DFT (PBE) gives Co2Ge (space group Pnma) a magnetic moment of 0.40 μB/atom.
PBE+U gives NaNiOF2 (space group P-1) a magnetic moment of 0.00 μB/atom.
hybrid DFT (HSE06) gives a sheet of CrFeBr6 a magnetic moment of 0.25 μB/atom.
optB86b-vdW gives Co3Pt3Al2 (space group Fmmm) a magnetic moment of 0.59 μB/atom.
DFT (PBEsol) gives NaCl-type VO (at the lattice parameters of VN) a magnetic moment of 0.00 μB/atom.
DFT (LDA) gives Sr2TiVO6 (space group P4/mmm) a magnetic moment of 0.05 μB/atom.
PBE+D3(BJ) gives W2TaReS8 (space group P-6m2) (-1% [11-20] uniaxial strain) a magnetic moment of 0.05 μB/atom.
PBE+U predicts that Mn4O3F5 (space group Imm2) has a magnetic moment of 1.42 μB/atom.
LAK gives NaEuCd2 (space group P4/mmm) a magnetic moment of 1.96 μB/atom.
revPBE gives L12 Ni3Fe (space group Pm-3m) (on the lattice of Ni3Al) a magnetic moment of 1.20 μB/atom. Experiment gives unstrained Ni3Fe (Cu3Au type, Pm-3m) a saturation moment per atom of 1.2 μB (0 K, ordered state).
DFT (LDA) predicts that Fe3Co3S8 (space group R-3m) has a magnetic moment of 0.26 μB/atom.
DFT (LDA) predicts that TiTaO4 (space group Cmmm) (under biaxial strain of +1% in the (100) plane) has a magnetic moment of 0.06 μB/atom.